Calculated properties

compound & method & remark & hopping rate per path along the step edge, at its foot, at 25 °C [s⁻¹] & hopping rate per path along the step edge, at its foot, at 100 °C [s⁻¹] & hopping rate per path along the step edge, at its foot, at 250 °C [s⁻¹] & hopping rate per path along the step edge, at its foot, at 400 °C [s⁻¹] \\
\hline
a single Hf adatom at an A step (with a square microfacet) of Rh(111) & transition-state theory on RPBE with PBEsol's prefactor & the same calculation in r2SCAN+rVV10 missed its lab check on barriers & 99000 & 2.9e+06 & 1.4e+08 & 1.2e+09 \\
single Cr adatom at a densely packed step edge of Cu(100) & transition-state theory on r2SCAN+rVV10 & this method missed its lab check on barriers & 2.1e+08 & 1.4e+09 & 1.3e+10 & 4.3e+10 \\
individual Ru adatom at the Pd(111) B-step with triangular microfacets & transition-state theory on r2SCAN+rVV10 with PBEsol's prefactor & this method missed its lab check on barriers; the adatom is metastable, as it's lower once it enters or rearranges the surface; the slab's magnetism may be an artefact & 560 & 48000 & 7.8e+06 & 1.3e+08 \\
single Ta adatom at a densely packed step edge of V(110) & transition-state theory on PBEsol & the same calculation in r2SCAN+rVV10 missed its lab check on barriers; the adatom is metastable, as it's lower once it enters or rearranges the surface & 8.4e+07 & 6.3e+08 & 6.2e+09 & 2.2e+10 \\